First-principles data

CuInSiS4 (space group I-4), electron trapped by its own lattice distortion
functional: DFT (r2SCAN)
remark: no self-trapped carrier was found
self-trapping energy: 0.00 eV

β-Tl2TeO3, self-trapped hole (STH)
functional: r²SCAN+rVV10
self-trapping energy: 0.35 eV
trap level above the valence band edge: 1.17 eV
strain energy of the distorted lattice: 0.82 eV
hopping energy barrier E_hop: 0.19 eV

zircon-type LuVO4 (space group I41/amd), self-trapped electron
functional: DFT (r2SCAN)
self-trapping energy: 0.24 eV
Ec − Et: 1.09 eV
strain energy of the distorted lattice: 0.85 eV
hopping energy barrier E_hop: 0.24 eV

orthorhombic Ca2Sn, self-trapped hole (STH)
functional: DFT (r2SCAN)
remark: no self-trapped carrier was found
self-trapping energy: 0.00 eV